{"compound": "amorphous In-Zn oxide (In:Zn = 1:3)", "system": "O atom (bonded to 4 Zn; 3.52 Å from the defect) at interstitial H (charge -1; as a hydroxyl; nearest metals Zn at 2.2 Å, Zn at 2.4 Å, Zn at 2.4 Å, Zn at 2.4 Å and Zn at 2.4 Å)", "method": "DFT-r2SCAN", "remark": "not checked against measurements; a learned potential made the glass; it may ionize in a larger cell; metals trap two of the electrons, and in HSE06 such forms are almost never as stable as charge +1; without the cell's charged background, about 0.2 eV higher per unit of positive charge; with the core hole its sign may differ", "ΔE_B(O 1s, initial state) with respect to the pristine-film O average [eV]": 0.28, "initial-state ΔBE(O 1s) vs. the same atom without the defect [eV]": -0.09}
{"compound": "gas-phase reaction O3 → O2 + O", "method": "a collision-limit estimate on r2SCAN-D4//PBE0-D3(BJ) with Lindemann falloff", "remark": "not checked against measurements", "log₁₀ k_ub (s⁻¹), upper bound at T = 300 °C and p(N₂) = 100 Pa": 0.2}